Calculated properties

Compound, Space group, Case, Method, Remark, Result
+2 charged peroxide defect (self-trapped holes) in amorphous indium gallium zinc oxide (In:Ga:Zn = 1:1:2), -, "average of sites at the valence band top, EF set to the conduction band minimum, perfect film as the energy zero", HSE, "a learned potential made the glass; not checked against measurements, and a related check on crystals missed", formation energy at charge +2 3.69 eV
pseudomorphic silver on aluminum (110), -, -, RPBE, the same calculation in r2SCAN+rVV10 missed its lab check on wetting, "film growth energy per atom for ML 1 with unstrained bulk metal as the reference (negative sign = wetting) -0.27 eV; incremental formation energy per atom of layer 2 vs. unstrained bulk metal 0.08 eV; incremental formation energy per atom of layer 3 vs. unstrained bulk metal 0.01 eV; γ(1 ML/substrate) − γ(bare substrate), with μ_metal = E_bulk -0.37 J m-2; binding energy per atom of the first monolayer relative to free atoms (positive = bound) 2.28 eV; E_buried − E_overlayer per film atom, for the first monolayer under the top substrate layer 0.25 eV"
a-SiO2 with a surface OH coverage of 4.1 per nm², -, "reaction O-H* + RuCp2 → O-Ru(C5H5)* + CpH (RuCp2 = bis(cyclopentadienyl)ruthenium) at a full inhibitor layer of (dimethylamino)trimethylsilane (bound by SiMe3(NMe2) + H* → SiC3H9* + C2H7N; 2.8 per nm²), less one molecule per cell,, 1.45 nm² supercell, gas pressure 10 Pa", transition-state theory on HSE06-D3(BJ)//r2SCAN+rVV10, not checked against measurements; one patch of a glass that a learned potential made; the slab has a lower form; with estimated vibrations, "Ea(from adsorbed state, 250 °C) in the Arrhenius rate law 2.50 eV; log10(k/s⁻¹) from the adsorbed state at 250 °C -12.5; decadic logarithm of the reverse reaction rate constant, k in s⁻¹, at 250 °C 3.6; −kB d ln k_des/d(1/T) of the gaseous product at 250 °C 1.24 eV; common logarithm of k_des in s⁻¹ for the volatile product at 250 °C 6.0; log10 of the reactive uptake coefficient at 250 °C -22.4"
β-Ga2O3 (space group C2/m) doped with 9.5×10²⁰ cm⁻³ Cl substituting for 1.67% of the O, -, "periodic array of neutral dopants, site beside 3 Ga (1 of them tetrahedral), at the undoped r2SCAN lattice, no spin-orbit coupling", TASK on r2SCAN geometries, not checked against measurements, "rms electron–impurity matrix element times supercell volume at momentum transfer 0.67 Å⁻¹, 1.19 eV from the band edge 40 eV Å³"
"Mg:HfO2 in the antipolar Pbca phase, 3.12 cation% Mg, with compensating V_O on 1.56% of O sites", -, "relaxed lattice parameters and positions (zero stress), one Hf31MgO63 SQS, no configurational averaging", r2SCAN+rVV10, not checked against measurements, ΔE vs. Pca2_1 -16.3 meV per formula unit
pristine RuAl(110), -, "Cl atom (in Cl4W; bonded to W, and to 2 Ru of the surface) of reacted WCl6 (split into Cl4W (on Al and Ru) and 2 × Cl (on Al and Ru)), surface concentration Γ = 1.00 nm⁻²", PBEsol ΔSCF on r2SCAN+rVV10 geometries, "its lab check passed, but had no case like this; other products may be lower", "EB(Cl 2p3/2) (EF = 0, calibrated to one experimental line) 198.72 eV"
dissociation of adsorbed Hacac into adsorbed acac and H on Rh(211), -, "Hacac: acetylacetone (enol), acac: acetylacetonate", harmonic transition-state theory on RPBE//rev-vdW-DF2, -, log10 of the rate constant of the forward reaction in s⁻¹ at 200 °C 5.1; log10 of the rate constant of the forward reaction in s⁻¹ at 300 °C 6.6; log10 of the rate constant of the forward reaction in s⁻¹ at 400 °C 7.6; base-10 logarithm of the per-site reverse rate constant in s⁻¹ at 300 °C and unit coverages 3.1; log10 of the reactive sticking probability at 300 °C -8.0
neutral As atom interacting with a neutral Cd atom in vacuum, -, "state: lowest found, energy reference: free atoms", scalar-relativistic MP2, not checked against measurements, interaction energy ΔE_int at 0.8 Å 467.0 eV; interaction energy ΔE_int at 0.9 Å 289.8 eV; interaction energy ΔE_int at 1 Å 178.7 eV; interaction energy ΔE_int at 1.1 Å 111.2 eV; interaction energy ΔE_int at 1.2 Å 70.17 eV; interaction energy ΔE_int at 1.3 Å 44.93 eV
H12Si108 model of a-Si:H with 10% H, -, "reaction Si-H + H2 → Si-H + H2 of one molecule with one Si-H bond, at one 1.5 Å bond picked for a low product, with the attacked Si bonded to 1 H and 3 Si, and the leaving H to 1 Si", r2SCAN on r2SCAN+rVV10 geometries, "the same calculation in r2SCAN+rVV10 missed its lab check on reaction energies; a learned potential made the glass; some cells of the glass have a lower form; an exchange, so it measures only a rearrangement of the glass; counted from a lower form of the glass", "final-state energy relative to the free reactant molecule and pristine glass (by-product in the gas phase, negative if exoergic) 0.00 eV"
O-vacancy defect near the SiO2–4H-SiC(11-20) interface, -, "within a-SiO2, 3.9 Å beyond interface 1, first shell of 2 Si", HSE, one site in one model, "total spin magnetic moment (q = +1) 1 μB; shortest Si–Si internuclear distance across the vacancy with defect charge q = +1 4.40 angstrom; largest Hirshfeld atomic magnetic moment, on Si, in charge state +1 0.66 μB"
ferroelectric o-phase (Pca21) HfO2 (001) layer between two grounded N-terminated NbN (111) contacts, -, "film thickness 8 cation planes, misfit strain taken up by rock-salt NbN, sharp interfaces, no domain walls, P measured from cubic fluorite", r2SCAN+rVV10, not checked against measurements, average out-of-plane polar cation–anion displacement in the bulk 0.29 angstrom
antiparallel bilayer HfS2 halfway between the AbC AcB and AbC BaC stackings, -, "registry given bottom first, anions in caps", HSE06-D3(BJ) on r2SCAN+rVV10 geometries, "not checked against measurements; sensitive to the layer spacing, which this method didn't relax", E − E(AbC AcB) 18.30 meV per unit cell
the gas-phase reaction CH3CH(CH3)CHC(CH3)CH3 → CH3C(CH3)CHC(CH3)CH3 + H, -, -, ωB97M-V//PBE0-D3(BJ), not checked against measurements, "heat of reaction, ΔH, at 298 K 354.0 kJ/mol"
CH3N(CH2)CH2 adsorbed on the Pt(111) surface, -, -, rev-vdW-DF2, -, shortest C–Pt bond length between adsorbate and surface 2.06 angstrom; shortest N–Pt bond length between adsorbate and surface 2.18 angstrom; length of the C–N bond in the adsorbed state 1.48 angstrom
"AlN(0001), with NH2 on three in four of the top Al atoms and NH3 on the rest", -, -, PBEsol ΔSCF on r2SCAN+rVV10 geometries, "its lab check passed, but had no case like this; the slab has an unscreened polarization field; its calibration, in a metal, may not carry over", "Al 2p3/2 core-electron binding energy (CEBE) in the slab interior at ~6 Å depth, referred to vacuum and anchored to one measured line 77.28 eV"
gaseous Mn(CO)3⁻, -, "triplet, anion of: tricarbonylmanganese", r2SCAN-D4//ωB97X-D3(BJ), "the singlet is spin-contaminated, so the true gap may differ much; a ground state's spin is unsure", ΔE_elec(singlet − triplet) 0.25 eV
4H-CSi, -, "complex formed by the C vacancy and the H interstitial (V_C–H_i), charge-state-specific ground-state geometry", HSE, not checked against measurements, charge-state transition level (+3/+1) referenced to the VBM 0.82 eV; pressure coefficient of the (+3/+1) transition level relative to the valence band maximum -7 meV/GPa; ∂(E_CBM − ε(+3/+1))/∂P 9 meV/GPa
one Ga atom on free-standing pristine monolayer 1T-ZrS2, -, -, r2SCAN+rVV10, not checked against measurements; may not be converged, cross-layer diffusion barrier starting at the landing site 4.33 eV
Ti(CH3CH(CH3)O)2 adsorbed on Si-terminated C49-TiSi2(021) (axes a < c < b), -, -, optB88-vdW//rev-vdW-DF2, the same calculation in rev-vdW-DF2 missed its lab check; the surface itself rearranges, "formation energy ΔEf with respect to solid titanium and gaseous CH4, H2O and H2 -0.13 eV"
reaction Ir(EtCp)* → Ir* + (EtCp)* on Ir(111), -, -, RPBE//rev-vdW-DF2, this method puts whole depositions too far uphill, reaction energy with each species adsorbed separately 1.47 eV
zinc-blende GaP, F-43m, Ti on Ga's site, HSE, -, "r_min(Ti–P), charge state q = +1 2.37 angstrom; Ti off-site displacement, q = +1 0.10 angstrom; r_min(Ti–P), charge state q = 0 2.40 angstrom; Ti off-site displacement, q = 0 0.09 angstrom; r_min(Ti–P), charge state q = -1 2.41 angstrom; Ti off-site displacement, q = -1 0.02 angstrom"
a free-standing (011) film of 8 cation layers cut from polar orthorhombic (Pca21) HfO2, -, "polar axis c, with 1 HCl taken up on each face per 37 Å² cell", r2SCAN+rVV10, not checked against measurements; it may have no barrier to the lower form; only metastable, layer-averaged bond length for cation layer 1 (layer 1 at the positive polar face) 2.124 angstrom; layer-averaged bond length for cation layer 2 (layer 1 at the positive polar face) 2.137 angstrom; layer-averaged bond length for cation layer 3 (layer 1 at the positive polar face) 2.111 angstrom; layer-averaged bond length for cation layer 4 (layer 1 at the positive polar face) 2.119 angstrom; layer-averaged bond length for cation layer 5 (layer 1 at the positive polar face) 2.114 angstrom; layer-averaged bond length for cation layer 6 (layer 1 at the positive polar face) 2.119 angstrom
gas-phase dissociation RuCpCl(CO)2⁺ → RuCp(CO)2⁺ + Cl, -, -, ωB97M-V//ωB97X-D3(BJ), not checked against measurements, fragmentation energy at 0 K 2.22 eV
*Ni(CH2CHCH2)2 → *Ni(CH2CHCH2)(CH2CHCH) + *H over Ni(111), -, -, harmonic transition-state theory on optB88-vdW//rev-vdW-DF2, the same calculation in rev-vdW-DF2 missed its lab check on barriers; it probably has a faster way to split, log10 of the rate constant of the forward reaction in s⁻¹ at 200 °C 8.6; log10 of the rate constant of the forward reaction in s⁻¹ at 300 °C 9.4; log10 of the rate constant of the forward reaction in s⁻¹ at 400 °C 10.0; base-10 logarithm of the per-site reverse rate constant in s⁻¹ at 300 °C and unit coverages 4.2; log10 of the reactive sticking probability at 300 °C 0.0